First-principles data

D023 Al3Zr, after r2SCAN structural relaxation by r²SCAN => product ρλ of resistivity and mean free path (constant mean free path, along a) 16.2 ×10⁻¹⁶ Ω m², product ρλ of resistivity and mean free path (constant mean free path, along c) 30.4 ×10⁻¹⁶ Ω m², product ρλ of resistivity and mean free path (constant mean free path, from the conductivity's mean over directions) 19.2 ×10⁻¹⁶ Ω m²
diamond-cubic Ge (space group Fd-3m), B on Ge's site next to N on Ge's site, at the measured lattice, charge 0 by r²SCAN => Bader charge of Ge (mean over 3 atoms 2.9 Å from the defect's centre, the lower in value of 2 sorts there) 0.10 e, Bader charge of Ge (mean over 3 atoms 2.9 Å from the defect's centre, the higher in value of 2 sorts there) 0.50 e, Bader charge of Ge (mean over 2 atoms 4.0 Å from the defect's centre) -0.01 e, Bader charge of Ge (mean over 3 atoms 5.0 Å from the defect's centre) 0.00 e, Bader charge of Ge (mean over 3 atoms 5.1 Å from the defect's centre) -0.02 e
hexagonal Re (space group No. 194), I2-type BSF on (0001), in-plane biaxial strain of −2% (negative = compressive) by RPBE on r²SCAN geometries (remark: not checked against measurements) => fault energy 205 mJ/m²
hexagonal MoP (space group No. 187), free-standing [10-10] nanowire (d = 0.92 nm), 26 atoms/cell, cell formula Mo13P13 by RPBE on rescaled r²SCAN geometries (remark: not checked against measurements) => excess energy over the bulk crystal (0 K) 0.885 eV/atom, excess energy per nominal surface area (0 K) 2.24 J/m²
Hf substituting for Te in free-standing monolayer 2H-MoTe2 by rev-vdW-DF2 (remark: not checked against measurements) => formation energy when neutral (from hcp Hf and solid Te) 1.97 eV
antipolar Pbca Hf0.5Zr0.5O2 co-doped with 6.25% Y and 3.12% Ti on the cation sublattice and charge-compensated by 1.56% vacancies on the O sublattice, 0 GPa, Zr15Hf14Y2TiO63 quasirandom supercell, single configuration by PBEsol (remark: not checked against measurements) => energy relative to the polar Pca21 phase -7.3 meV per formula unit
hydrogen-covered Si(001) with a (2×1) reconstruction, reaction Ga(CH3)3(g) + H* → Ga(CH3)2* + CH4(g) (exchange with a surface group; the two bonds swap partners) at a surface Si atom, periodic cell with a 2.36 nm² cross section by RPBE//r²SCAN+rVV10 (remark: not checked against measurements) => activation barrier (from the adsorbed state) 1.18 eV, transition-state energy (relative to the separated reactants) 1.44 eV, reverse barrier (from the adsorbed products) 1.82 eV, overall barrier (largest rise from any state to a later one, desorption included) 1.44 eV
amorphous multicomponent oxide with In, Ga and Zn cations in a mole ratio of 2:1:2, O atom (bonded to 2 In, 1 Ga and 1 Zn; 2.87 Å from the defect) at interstitial H (charge +1; as a hydroxyl; nearest metals Ga at 2.3 Å, Zn at 2.5 Å, In at 2.5 Å, Ga at 2.6 Å and Zn at 2.9 Å) by HSE06 on r²SCAN geometries (remark: such values missed their lab check; a learned potential made the glass) => quadrupole coupling C_Q of ¹⁷O 2.82 MHz
a 6-atom In cluster on Ru(0001), with a full layer of H in fcc hollows, lowest flat-lying form by r²SCAN+rVV10 => shortest In-In distance within the cluster 3.16 Å, shortest distance to a surface H atom 2.16 Å, net Bader charge on the cluster 2.18 e, net Hirshfeld spin moment on the cluster 0.0 μB, adhesion energy against the free cluster frozen in this shape (positive if bound) 8.50 eV
CH3I/NbSi2(10-12) (Si-terminated) by r²SCAN+rVV10//rev-vdW-DF2 (remark: the same calculation in rev-vdW-DF2 missed its lab check) => adsorption energy (negative if bound) -0.73 eV, formation energy (against CH4(g), HI(g) and H2(g)) 0.00 eV
the product complex of the gas-phase abstraction RuF5 + H → RuF4 + HF, quintet by ωB97M-V//ωB97X-D3(BJ) (remark: not checked against measurements) => enthalpy at 298 K relative to the separated reactants -368.9 kJ/mol
amorphous Si28B24N54C8H10 cell representing SiBCN with 8 at.% H, reaction B-N + H2 → B-H + H-N of one molecule with one B-N bond, at one 1.44 Å bond picked for a low product, with the attacked B bonded to 2 N and 1 C, and the leaving N to 1 H and 2 B at angles of 104° and 114° to the bond by r²SCAN+rVV10 (remark: the glass is a bond-switching model; this glass's gap and easiest reactions may be those of defects; a higher saddle may lie on the way) => zero-point correction to the transition-state energy (relative to the free gas and the empty glass) 0.18 eV
OH-terminated amorphous SiO2 (4.1 OH nm⁻²), reaction O-H* + HfCp(NMe2)3 → O-Hf(C5H5)(NMe2)2* + HNMe2 (HfCp(NMe2)3 = (cyclopentadienyl)tris(dimethylamido)hafnium) at a full inhibitor layer of butylphosphonic acid (bound by BuPO3H2 + OH* → PC4H10O3* + H2O; 3.4 per nm²), 1.45 nm² surface unit cell, gas-phase pressure of 10 Pa by transition-state theory on ωB97M-V//r²SCAN+rVV10 (remark: not checked against measurements; from a constrained structure, not a true saddle; one patch of a glass that a learned potential made; the separated products may be too high; the slab has a lower form; the true top may be higher; with estimated vibrations) => log10 of the net rate per site in s⁻¹, ignoring competing reactions (150 °C) -19.3, log10 of the net rate per site in s⁻¹, ignoring competing reactions (250 °C) -16.6, log10 of the net rate per site in s⁻¹, ignoring competing reactions (350 °C) -14.7
4H-SiC (space group No. 186), In replacing Si, 4H polytype, charge 0, spin 1/2, on the hexagonal site of Si, about C1 symmetry, nucleus: In with 4 C at 2.10 to 2.18 Å, part of the defect, 2.18 Å from the atom with the most spin by r²SCAN on HSE06 geometries (remark: the isotropic part lacks core polarization) => isotropic ¹¹⁵In hyperfine coupling a -214 MHz, axial ¹¹⁵In hyperfine coupling b (A∥ = a + 2b) 54.4 MHz
amorphous In-Ga-Zn oxide (In:Ga:Zn = 1:3:2), O atom (neighbours Ga at 1.85 Å (which has 4 O), Ga at 1.93 Å (4 O), Ga at 2.05 Å (5 O)), defect-free, quenched sample 2, 1 eV broadening, energy scale calibrated to ZnO's measured peak by LAK with a full core hole on r²SCAN geometries (remark: not checked against measurements; a learned potential made the glass) => peak cross-section of the O K-edge absorption (1st of 2 peaks) 1.36 Mb, peak cross-section of the O K-edge absorption (2nd of 2 peaks) 1.00 Mb
gas-phase dissociation IrCp(C2Me2)(CO)⁻ (rearranged) → Ir(C2Me2)(CO) + Cp⁻, C2Me2: 2-butyne by ωB97M-V//ωB97X-D3(BJ) (remark: not checked against measurements) => dissociation energy at 0 K 2.14 eV